DFT results

r2SCAN+rVV10 gives Li<sub>2</sub>AgI<sub>3</sub> [Cc] a formation energy of -0.99 eV/atom.
r2SCAN meta-GGA gives CuMg<sub>14</sub>AlO<sub>16</sub> [P4/mmm] a formation energy of -2.82 eV/atom.
r2SCAN meta-GGA gives TlCaHfF<sub>7</sub> [Cmcm] a formation energy of -3.74 eV/atom.
r2SCAN meta-GGA predicts that SrPdIn<sub>5</sub> [P4/mmm] has a formation energy of -0.45 eV/atom.
r2SCAN+rVV10 gives CrPSe<sub>3</sub> [P-1] a formation energy of -0.45 eV/atom.
r2SCAN meta-GGA gives WFeP [Pnma] a formation energy of -0.28 eV/atom.
r2SCAN meta-GGA predicts that Sc<sub>6</sub>RhIn<sub>3</sub> [P2<sub>1</sub>/m] has a formation energy of -0.54 eV/atom.
r2SCAN+rVV10 gives BaYCuTe<sub>2</sub>Se [Cmcm] a formation energy of -1.61 eV/atom.
r2SCAN+rVV10 predicts that Fr2NaGdI6 [Fm-3m] has a formation energy of -1.66 eV/atom.
r2SCAN+rVV10 predicts that Sr<sub>3</sub>Ce<sub>2</sub>ZrP<sub>6</sub> [C2/m] has a formation energy of -1.48 eV/atom.
r2SCAN meta-GGA gives Mn2AuS4 [Fd-3m] a formation energy of -0.65 eV/atom.
r2SCAN meta-GGA predicts that CrRuIr2 [Pmm2] has a formation energy of -0.18 eV/atom.
r2SCAN meta-GGA gives CsSc<sub>3</sub>(SeO<sub>3</sub>)<sub>2</sub>F<sub>6</sub> [P-3m1] a formation energy of -2.97 eV/atom.
r2SCAN meta-GGA gives Gd<sub>3</sub>Mg<sub>3</sub>TlIn<sub>2</sub> [P-62m] a formation energy of -0.46 eV/atom.
r2SCAN meta-GGA gives YZr5N6 [C2/m] a formation energy of -1.94 eV/atom.
r2SCAN meta-GGA gives Sm<sub>4</sub>Mg<sub>7</sub>Ge<sub>6</sub> [C2/m] a formation energy of -0.64 eV/atom.